Calculations on TiMo2C2 in C2/c, No. 15 with r2SCAN yield a Vzz(Ti) of -2.48 ×10²¹ V/m², a ηQ(Ti) of 0.26, an absolute value of eQV_zz/h at the titanium nucleus of 14.8 MHz, a highest nuclear quadrupole resonance frequency of titanium of 3.15 MHz, a Vzz(C) of -0.31 ×10²¹ V/m² and a ηQ(C) of 0.58.